{"formula": "Si7C", "sg": "P-43m, no. 215", "case": "+3% uniaxial strain along [001]", "xc": "GGA-PBEsol", "theoretical bandgap [eV]": 0.00}